Task: estimate the r2SCAN ΔSCF on HSE06 geometries result for a Zr atom (bonded to 7 O at 2.01 to 2.60 Å; 3.0 Å from the defect's centre; 0.8 Å into the amorphous ZrO2 from the interface) at an O vacancy (charge 0; 2.8 Å into the amorphous ZrO2 from the interface) in a stack of amorphous ZrO2 on amorphous SiO2 (remark: atoms' shifts narrowly missed their lab check; one small model of the interface; includes a wider rearrangement of the stack; atoms move off their sites).
Answer: Zr 3d core-level shift relative to the same atom in the defect-free structure -1.78 eV

Q: What does r2SCAN ΔSCF give for a defect pair of a lanthanum substitutional on zirconium and a scandium substitutional on hafnium in ordered Hf0.5Zr0.5O2 in No. 7 (polar orthorhombic phase, Hf and Zr in alternate (001) planes, charge 0, atom: Zr with 8 O at 2.00 to 2.47 Å, 3.7 Å from the defect) (remark: such values missed their lab check, which had only other elements)?
A: The Zr 3d core-electron binding energy shift (ΔCEBE) relative to the pristine lattice is 0.16 eV, the initial-state contribution to the Zr 3d core-level shift relative to the perfect crystal is 0.17 eV and the final-state relaxation contribution to the Zr 3d BE shift from the perfect-lattice value is -0.01 eV.

Q: What does r2SCAN ΔSCF give for a defect pair of an aluminum substitutional on lanthanum and a zirconium substitutional on lanthanum in hexagonal La2O3 in No. 164 (charge -1, atom: Zr with 5 O at 2.06 to 2.38 Å and 1 Al at 3.17 Å, part of the defect) (remark: such values missed their lab check, which had only other elements)?
A: The Zr 3d binding energy minus that of zirconium substituting for lanthanum in charge state +1 is -1.85 eV, the initial-state Zr 3d binding-energy shift with respect to the Zr_La defect with charge +1 is -1.11 eV and the final-state screening term in ΔEB(Zr 3d) relative to Zr_La(q = +1) is -0.74 eV.

Q: What does HSE06 ΔSCF on r2SCAN geometries give for a defect pair of an aluminum substitutional on zirconium and a lanthanum substitutional on zirconium in monoclinic ZrO2 in No. 14 (charge -2, atom: Zr with 7 O at 2.07 to 2.33 Å, 3.3 Å from the defect) (remark: such values missed their lab check, which had only other elements)?
A: The Zr 3d core-electron binding energy shift (ΔCEBE) relative to the pristine lattice is -0.70 eV.

Q: What does r2SCAN ΔSCF on HSE06 geometries give for a Zr atom (bonded to 7 O at 2.05 to 2.45 Å; 2.4 Å from the defect's centre; 4.2 Å into the orthorhombic Hf0.5Zr0.5O2 from the interface) at an O vacancy (charge +2; 3.0 Å into the orthorhombic Hf0.5Zr0.5O2 from the interface) in a stack of amorphous SiO2 with an orthorhombic Hf0.5Zr0.5O2(100) overlayer (remark: atoms' shifts narrowly missed their lab check; one small model of the interface; the alloy is an ordered stand-in)?
A: The Zr 3d binding-energy shift relative to the defect-free orthorhombic Hf0.5Zr0.5O2 mean line is 0.48 eV.

Q: What does r2SCAN ΔSCF on HSE06 geometries give for a Zr atom (bonded to 7 O at 2.03 to 2.60 Å; 2.4 Å from the defect's centre; 3.9 Å into the amorphous ZrO2 from the interface) at an O vacancy (charge 0; 4.1 Å into the amorphous ZrO2 from the interface) in a stack of a-ZrO2/a-Al2O3 stack (remark: atoms' shifts narrowly missed their lab check; one small model of the interface; includes a wider rearrangement of the stack)?
A: The Zr 3d binding energy shift relative to the average inside the defect-free amorphous ZrO2 is -1.41 eV.

Q: What does r2SCAN ΔSCF give for a defect pair of a zirconium substitutional on aluminum and a zirconium substitutional on aluminum in α-Al2O3 in No. 167 (charge 0, atom: Zr with 6 O at 2.07 to 2.17 Å and 1 Zr at 2.61 Å, part of the defect) (remark: such values missed their lab check, which had only other elements; the ground state's spin is unsure; less sure, as charge may have moved towards the hole)?
A: The Zr 3d binding energy minus that of zirconium substituting for aluminum in charge state +1 is -3.28 eV and the final-state screening term in ΔEB(Zr 3d) relative to Zr_Al(q = +1) is -0.54 eV.